Calculated properties

| crystal | case | method | remark | passivation reaction energy (negative if exothermic) exchanging atoms with O2 molecules and grey As (Fermi level at mid-gap of In0.5Ga0.5As) [eV] |
|---|---|---|---|---|
| As dangling bond (backed by two Ga and one In) with O in place of the As near the interface of Al2O3 on In0.5Ga0.5As(110) | 0.6 Å into the In0.5Ga0.5As from interface 1, the upper (110) face of In0.5Ga0.5As against Al2O3 | HISS | one site in one model; the defect moves or rebonds away from this site; not checked against measurements | -1.47 |